DFT results

According to r2SCAN+rVV10, the reaction Hf(NMe2)4 → C8H23HfN4* + H* (by C-H scission; Hf(NMe2)4 = tetrakis(dimethylamido)hafnium) at a full inhibitor layer of trimethoxy(propyl)silane (bound by Si(nPr)(OMe)3 → SiC5H13O2* + CH2O* + ½ H2; 2.0 per nm²), less one molecule per cell, on W(110) (clean surface) (1.48 nm² cell) (remark: the reference layer relaxed to a lower form) has a qB(reacting W, TS) from Bader charge analysis of 0.20 e, a qB(reacting C, TS) from Bader charge analysis of 0.11 e and a qB(reacting H, TS) from Bader charge analysis of -0.18 e.